Computed values

PBEsol (partly with r2SCAN force constants) + T-matrix and Boltzmann transport gives a Mo-on-C substitution in 3C-silicon carbide (charge state +2, off-center Mo, free-carrier scattering neglected, defect concentration 1×10²⁰ cm⁻³) (remark: the same calculation in r2SCAN missed its lab check on dopants that give free carriers; the defect's scattering is probably a little low; may not be converged in the phonon mesh; from a small supercell, whose images affect the defect strongly) a LTC at 300 K with the defect modelled solely by changes in interatomic force constants of 192 W/m·K.

r2SCAN on r2SCAN+rVV10 geometries predicts that a Si atom (in C9H24NO3Si, which has no bond to the surface; bonded to 3 O and C) of reacted (3-aminopropyl)triethoxysilane (turned into C9H24NO3Si (with H from the slab, with no bond to the surface)) on 1 ML H(fcc)/Ru(0001) (areal coverage of 0.63 per square nanometer) (remark: other products may be lower) has a ground-state q_Bader(Si) of 3.09 e.

r2SCAN gives S segregated at the Σ9 (221)[1-10] symmetric tilt grain boundary in bcc Mo (0.89 nm² per solute atom) (remark: only its sign was checked against measurements) a Δ(2γ_int) per solute atom in the Rice-Wang model, solute at its most stable site on either fracture surface (negative = embrittling) of -1.83 eV and a ΔW_sep per unit area with the solute on its preferred fracture surface, at the most stable site of -0.33 J/m2.

PBEsol + transition-state theory with r2SCAN vibrations predicts that interstitial Lu in LuSi (lutetium monosilicide) (space group Cmcm, #63) (remark: the same calculation in r2SCAN missed its lab check on diffusion in compounds; its lowest form is Lu on Si's site plus Si interstitial) has a log10 of the defect diffusion coefficient along the a axis in cm²/s at 300 °C of -10.2.

HSE06 predicts that a vacancy–As defect pair (Va_{Si}–As_{Si}) in α-quartz silica (charge 0, spin 1/2, about C1 symmetry, nucleus: As with 4 O at 1.60 to 1.73 Å, part of the defect, 3.85 Å from the atom with the most spin) has a ⁷⁵As nuclear quadrupole coupling constant of -130 MHz, an asymmetry of the EFG tensor of 0.11 and a spin density integrated over the atom's Voronoi cell of 0.000 electrons.

r2SCAN gives polar orthorhombic Hf0.5Zr0.5O2 containing Si on 3.12% of cation sites and uncompensated V_O on 1.56% of O sites (zero external stress, single Zr16Hf15SiO63 SQS cell, concerted ferroelectric switching by O migration across the cation layers via Pbcm) (remark: not checked against measurements) an energy barrier for polarization reversal of 153.4 meV per formula unit, an end-point energy difference of the switching path (final minus initial) at fixed dopant arrangement of 8.4 meV per formula unit and a half of the polarisation reversal 2P_s along the c-axis of 71.2 μC/cm2.

RPBE gives Ti (space group P63/mmc) (in shear on (10-10) along [-12-10], other stresses relaxed) (remark: in r2SCAN the structure is unstable, or nearly so, even before it's strained; sensitive to the electronic smearing) a τ_true(γ = 12.2%) of 3.05 GPa and a τ_true(γ = 14%) of 2.92 GPa.

DD-RSH-CAM predicts that an As-on-N substitution in zincblende boron nitride has a most positive stable charge of 2 e and a lowest stable charge state q of 0.00 e.